First-principles data

optB88-vdW//r²SCAN+rVV10 predicts that the reaction Ta(NtBu)(NMe2)3 → Ta(NtBu)(NMe2)2* + NMe2* (Ta(NtBu)(NMe2)3 = (tert-butylimido)tris(dimethylamido)tantalum) on clean (111) facet of Cu (A = 1.48 nm² per cell) (remark: not checked against measurements) has a reaction energy from the separated reactants to the adsorbed products, with the surface annealed of -1.50 eV.
r²SCAN+rVV10 gives the reaction [C4H9S]* + HfCp(OMe)3 → OMe* + [C4H9S]Hf(C5H5)(OMe)2 (HfCp(OMe)3 = (cyclopentadienyl)trimethoxohafnium) at a full inhibitor layer of butanethiol (bound by BuSH + OH* → C4H9S* + H2O; 3.3 per nm²), less one molecule per cell, on amorphous HfO2 film surface with an areal OH density of 6.7/nm² (A = 1.19 nm² per cell) (remark: not checked against measurements; one patch of a glass that a learned potential made) a reaction energy from the separated reactants to the separated products of 1.22 eV.
transition-state theory on optB88-vdW//r²SCAN+rVV10 gives the reaction Ru(EtCp)* + H2 → RuH* + EtCpH on methylated amorphous SiO2 (a model of SiOCH), with 2.8 Si-CH3 and 1.4 OH per nm², carrying the product of O-H* + Ru(EtCp)(NC4H4) → O-Ru(EtCp)* + pyrrole (cell footprint 1.45 nm², gas pressure set to 10 Pa) (remark: not checked against measurements; from a constrained structure, not a true saddle; one patch of a glass that a learned potential made; the adsorbed and transition states count from slightly different forms of the surface; the reference surface relaxed to a lower form; the slab may have a lower form; with estimated vibrations) a log10 of net reaction events per site per second at 150 °C, disregarding competing reactions of -32.8, a log10 of net reaction events per site per second at 250 °C, disregarding competing reactions of -24.9, a log10 of net reaction events per site per second at 350 °C, disregarding competing reactions of -19.6 and a log10 of net reaction events per site per second at 450 °C, disregarding competing reactions of -15.8.
transition-state theory on r²SCAN+rVV10 gives HfCl4 adsorbed on a full inhibitor layer of butanethiol (bound by BuSH → C4H9S* + ½ H2; 7.0 per nm²) on clean (111) facet of Rh (cell footprint 0.99 nm², gas pressure set to 10 Pa) (remark: not checked against measurements; r2SCAN+rVV10's magnetism here may be an artefact; with estimated vibrations) a log10 θeq of the intact molecule at 250 °C, neglecting reactions of -10.5.
optB88-vdW//r²SCAN+rVV10 predicts that the reaction [C4H9O3P]H* + HfCl4 → [C4H9O3P]HfCl3* + HCl at a full inhibitor layer of butylphosphonic acid (bound by BuPO3H2 + OH* → PC4H10O3* + H2O; 1.4 per nm²) on amorphous WO3 with 4.1 × 10¹⁴ OH/cm² (model of W native oxide) (A = 1.46 nm² per cell) (remark: not checked against measurements; one patch of a glass that a learned potential made) has a reaction energy from the separated reactants to the separated products of -0.84 eV.
transition-state theory on optB88-vdW//r²SCAN+rVV10 gives (tert-butylimido)tris(dimethylamido)tantalum adsorbed on a full inhibitor layer of aniline (bound by aniline → C6H6N* + ½ H2; 2.6 per nm²), less one molecule per cell, on bare Mo(110) (1.54 nm² cell, gas at 10 Pa) (remark: not checked against measurements; its electronic state is in doubt; with estimated vibrations) a log10 θeq of the intact molecule at 250 °C, neglecting reactions of -4.9.
rev-vdW-DF2//r²SCAN+rVV10 gives the reaction HfCl4 → HfCl3* + Cl* at a full inhibitor layer of (dimethylamino)dimethyl(3,3,3-trifluoropropyl)silane (bound by SiMe2(C2H4CF3)(NMe2) → SiC7H15NF3* + ½ H2; 1.9 per nm²), less one molecule per cell, on clean (0001) facet of Ru (A = 1.57 nm² per cell) (remark: not checked against measurements; an unconfirmed saddle; the inhibitors move aside, over an unknown barrier) a transition-state energy relative to the separated reactants of -2.33 eV, a reaction barrier from the adsorbed state of 0.35 eV and an inhibitor-induced shift in transition-state energy (inhibited minus uninhibited surface, each at its best site) of -0.01 eV.
transition-state theory on rev-vdW-DF2//r²SCAN+rVV10 gives the reaction [C2H3O2]* + Hf(NMe2)4 → NMe2* + [C2H3O2]Hf(NMe2)3* (Hf(NMe2)4 = tetrakis(dimethylamido)hafnium) at a full inhibitor layer of acetic acid (bound by AcOH → C2H3O2* + H*; 3.2 per nm²), less one molecule per cell, on clean C54-TiSi2(001) surface (cell footprint 1.57 nm², gas pressure set to 10 Pa) (remark: not checked against measurements; an unconfirmed saddle; the product can fall back, so it assumes a further step that takes 1 s; the slab has a lower form; with estimated vibrations) a log10 of net reaction events per site per second at 150 °C, disregarding competing reactions of -10.7.
transition-state theory on r²SCAN+rVV10 predicts that MoO2Cl2 adsorbed on a full inhibitor layer of 1,3-diisopropylimidazol-2-ylidene (bound by IiPr → C9H15N2* + ½ H2; 1.7 per nm²) on TiN (100), bare (A = 1.78 nm² per cell) (remark: not checked against measurements; its electronic state is in doubt; with estimated vibrations) has an activation energy for molecular desorption from the Arrhenius equation at 400 °C of 3.93 eV, a log10(ν_des / s⁻¹) for desorption of the intact molecule at 400 °C of 19.1, a log10 of the molecular desorption rate constant in s⁻¹ at 250 °C of -18.8, a log10 of the molecular desorption rate constant in s⁻¹ at 400 °C of -10.3 and a log10 of the molecular desorption rate constant in s⁻¹ at 550 °C of -5.0.
transition-state theory on r²SCAN+rVV10 predicts that the reaction SiH3Cl → SiH3* + Cl* (opening one of the surface's Si-Ge bonds) on Si0.5Ge0.5(100)-(2×1) with the dangling bond of each dimer atom saturated by one Cl (cell footprint 1.22 nm², gas pressure set to 10 Pa) (remark: this method missed its lab check on sticking probabilities; a lower path may exist; one random arrangement of the alloy; the product can fall back, so it assumes a further step that takes 1 s; with estimated vibrations) has a log10 of net reaction events per site per second at 150 °C, disregarding competing reactions of -27.1, a log10 of net reaction events per site per second at 250 °C, disregarding competing reactions of -24.2, a log10 of net reaction events per site per second at 350 °C, disregarding competing reactions of -22.4 and a log10 of net reaction events per site per second at 450 °C, disregarding competing reactions of -21.1.
transition-state theory on optB88-vdW//r²SCAN+rVV10 gives tricarbonyl(2,3-dimethylbutadiene)ruthenium adsorbed on 4H-SiC(0001), with one OH on each top Si atom (0.98 nm² cell) (remark: not checked against measurements; on the hexagonally stacked one of this polytype's two terraces) a log10 of the molecular desorption rate constant in s⁻¹ at 150 °C of 10.4, a log10 of the molecular desorption rate constant in s⁻¹ at 250 °C of 11.8 and a log10 of the molecular desorption rate constant in s⁻¹ at 350 °C of 12.8.
transition-state theory on r²SCAN+rVV10 predicts that the reaction Mo(PhEt)2 → C16H19Mo* + H* (by C-H scission; Mo(PhEt)2 = bis(ethylbenzene)molybdenum) at a full inhibitor layer of butanethiol (bound by BuSH → C4H9S* + ½ H2; 6.1 per nm²) on clean (110) facet of W (cell footprint 1.48 nm², gas pressure set to 10 Pa) (remark: not checked against measurements; a structure isn't fully relaxed; from a constrained structure, not a true saddle; the final products' energy is unknown; the inhibitors move aside, over an unknown barrier; with estimated vibrations) has a log10 of net reaction events per site per second at 150 °C, disregarding competing reactions of -66.4, a log10 of net reaction events per site per second at 250 °C, disregarding competing reactions of -54.3 and a log10 of net reaction events per site per second at 350 °C, disregarding competing reactions of -46.0.
rev-vdW-DF2//r²SCAN+rVV10 predicts that the reaction MoO2(acac)* + H2 → MoHO2* + Hacac on amorphous TiO2 carrying chemisorbed O-MoO2(acac)* (from MoO2(acac)2 + O-H*, Hacac eliminated), 4.1 OH per nm² (A = 1.46 nm² per cell) (remark: not checked against measurements; a higher saddle may lie on the way; one patch of a glass that a learned potential made; the precursor's own reaction is doubtful) has a reaction barrier from the adsorbed state of 1.53 eV and a transition-state energy relative to the separated reactants of 1.43 eV.
rev-vdW-DF2//r²SCAN+rVV10 gives the reaction O-[C6H12BO2]* + MoO2Cl2 → O-MoOCl2(O[C6H12BO2])* at a full inhibitor layer of pinacolborane (bound by HBpin + H* → BC6H12O2* + H2; 2.7 per nm²), less one molecule per cell, on amorphous Al2O3 film surface with an areal OH density of 7.2/nm² (A = 1.11 nm² per cell) (remark: not checked against measurements; one patch of a glass that a learned potential made; the slab has a lower form) a transition-state energy relative to the separated reactants of 0.79 eV, a reaction barrier from the adsorbed state of 1.95 eV and an adsorbed-product state energy with respect to the isolated reactants of -0.12 eV.
rev-vdW-DF2//r²SCAN+rVV10 predicts that the reaction Ru(cymene)(chd) → Ru(cymene)* + chd* (Ru(cymene)(chd) = (1,3-cyclohexadiene)(p-cymene)ruthenium) on clean (0001) facet of Co (A = 1.47 nm² per cell) (remark: r2SCAN+rVV10 missed its lab check on barriers; a lower, reacted state exists) has a reaction barrier from the adsorbed state of 0.99 eV.
rev-vdW-DF2//r²SCAN+rVV10 predicts that the reaction N-H* + Ru(EtCp)2 → N-Ru(EtCp)* + EtCpH (Ru(EtCp)2 = bis(ethylcyclopentadienyl)ruthenium) at a full inhibitor layer of pinacolborane (bound by HBpin + H* → BC6H12O2* + H2; 1.7 per nm²), less one molecule per cell, on non-crystalline Si3N4 with 4.3 surface NH2 and 4.3 surface NH per square nanometer (A = 1.16 nm² per cell) (remark: not checked against measurements; its edge-sharing tetrahedra may be unusually reactive; one patch of a glass that a learned potential made; the slab has a lower form) has a transition-state energy relative to the separated reactants of 1.31 eV, a reaction barrier from the adsorbed state of 2.35 eV, an inhibitor-induced shift in transition-state energy (inhibited minus uninhibited surface, each at its best site) of -0.32 eV, an adsorbed-product state energy with respect to the isolated reactants of 0.98 eV and a reaction energy from the separated reactants to the separated products of 2.02 eV.